cotunnite-type calcium fluoride was studied in PBEsol, where its static relative permittivity equals 12.0. In experiments on CaF2 (Fm-3m), the static permittivity is 6.47.
Within PBEsol, Al2AsP [R3m] (+0.5% biaxial strain in the (11-20) plane) is found to have a static relative permittivity of 11.1.
NaPZn [P4/nmm] was studied in PBEsol (remark: doubtful), where its static relative permittivity equals 17.4.
Within PBEsol, Mg2C (dimagnesium carbide) [Fm-3m] is found to have a static relative permittivity of 16.9.
MgZnO2 [P-4m2] (+1.5% biaxial strain in the (001) plane, other dimensions held) was studied in r²SCAN, where its static relative permittivity equals 7.4.
CsO (cesium peroxide) [Immm] (+3% uniaxial strain parallel to [001]) was studied in PBEsol, where its static relative permittivity equals 7.8.
Ga2PAs [P-4m2] (-0.5% biaxial strain in the (100) plane) was studied in PBEsol (remark: doubtful), where its static relative permittivity equals 13.9.
Within PBE, ClI2Na3 [P-3m1] (+1.5% isotropic strain within the (0001) plane) is found to have a static relative permittivity of 8.8.
spinel CdS4Y2 [Fd-3m] was studied in PBEsol (remark: doubtful), where its static relative permittivity equals 14.3.
BeSO4 (beryllium sulphate) [I-4] was studied in PBE, where its static relative permittivity equals 4.4.
Within PBEsol, orthorhombic LISe (-3% isotropic strain within the (010) plane) is found to have a static relative permittivity of 8.8. In the lab, unstrained LiInSe2 (orthorhombic, Pna21) shows a static permittivity of 8.5.
Within PBEsol, Na3BS3 (sodium orthothioborate) [C2/c] is found to have a static relative permittivity of 12.8.
wurtzite MgO [P63mc] (-2% biaxial strain in the (10-10) plane) was studied in PBE, where its static relative permittivity equals 6.0. When unstrained MgO (Fm-3m) is measured, the static permittivity is 9.8 (bulk).
Within PBEsol, Mg3P2 (magnesium phosphide) [P-3m1] (-1% isotropic strain within the (0001) plane) is found to have a static relative permittivity of 20.1.
Within r²SCAN+D4, CaI2 [Pnnm] is found to have a static relative permittivity of 7.1.
Hf2ZrTiO8 [Cmmm] was studied in PBEsol, where its static relative permittivity equals 53.6.